[WC] LaPtPb2Si in I4mm, uniaxial strain ε = +2.4% along [110]: calculated band gap = 0.0 eV
[HSEsol] half-Heusler YNiBi: calculated band gap = 0.3 eV